Calculated properties

SevenNet-l3i5 (machine-learned potential) run on rhombohedral La2HgSnO6 (space group #148) (remark: without LO-TO splitting) finished: ω_max(Γ) = 566 cm^-1
vdW-DF2 run on cubic LiPdGa2 (space group #225) finished: near-Fermi-level density of states (DOS, window half-width ≈ 0.2 eV) = 0.342 states/eV per atom, average electron speed at the Fermi level = 9.639 10⁵ m/s